Within PBEsol + Boltzmann transport with a constant mean free path, Ge₃Lu₃Ru₂ in Cmcm, No. 63 (structure optimized with r2SCAN, axes chosen so that c > b > a) (remark: the same calculation in r2SCAN missed its lab check; so anisotropic that a polycrystal's value can lie far from the mean) is found to have a Hall carrier density at 295 K from the absolute value of the average Hall coefficient of 0.888 ×10²² cm⁻³ and a Hall mobility at 295 K divided by the mean free path in nm of 2.18 cm²/Vs. BRh₆Sn₄ in P6₃/mmc, No. 194 (r²SCAN geometry) was studied in r2SCAN+SOC + Boltzmann transport with a constant mean free path (remark: the same calculation in r2SCAN missed its lab check; so anisotropic that a polycrystal's value can lie far from the mean), where its Hall carrier density at 295 K from the absolute value of the average Hall coefficient equals 0.922 ×10²² cm⁻³ and its Hall mobility at 295 K divided by the mean free path in nm equals 1.91 cm²/Vs.